Computed values

HISS gives the (100) face of Ca$_3$Cu$_4$Ga$_4$ in I-43m (11.2 Å film) a density of states within about 0.2 eV of the Fermi level of 0.492 states/eV per atom.
HSEsol predicts that the (0001) surface of Mg4PdAu2 in R-3m (7.3 Å film) (remark: doubtful: it includes the strain energy of another functional's geometry) has a surface energy of 0.9 J/m².
r2SCAN+SOC predicts that the (110) face of BaSrIn in F-43m (8.6 Å film) has a calculated band gap of 0.0 eV.
DFT-r2SCAN gives HfPt$_2$Ni in P4/mmm a density of states within about 0.4 eV of the Fermi level of 0.233 states/eV per atom.
HISS predicts that the (11-20) face of Hf$_4$BiAsP$_2$ in P-6m2 (9.3 Å film) has a work function of 4.0 eV.
r2SCAN-L gives the neutral copper interstitial in AgTlS in Pnma (24-atom cell, from the pure elements) (remark: doubtful: it includes the strain energy of another functional's geometry) a formation energy of 1.2 eV.
DFT-HSE06 gives the (110) face of ordered MgSe$_{0.5}$Te$_{0.5}$ in I-42d (13.1 Å film) an ionization energy of 6.5 eV.
DFT-r2SCAN gives P substituting for S (site 2 of 3) in K3HWOS4 in Pmn21 (1 in 16) (remark: doubtful: two programs disagree under PBEsol) a largest spin moment on one atom of 0.115 μB.